With GGA-PBEsol, we obtain for Ba2Ag6SnPb (space group Amm2) (remark: doubtful: the cell and its end members may not have kept one structure) an E_mix (ref. BaAg3Sn and BaAg3Pb, both I4mm) of -4.127 meV per atom.